- α-cristobalite SiO₂(101) surface with 4.9 single silanol groups per nm², Nb atom (bonded to 5 Cl, and to O of the surface) of intact adsorbed NbCl5, coverage 0.61 per nm²: r2SCAN+rVV10 Nb-Cl bond length (min) 2.26 Å, longest Nb–Cl bond length 2.37 Å, Nb–O(surf) bond length 2.31 Å, height above the topmost non-hydrogen atom of the adsorbate-free surface 1.9 Å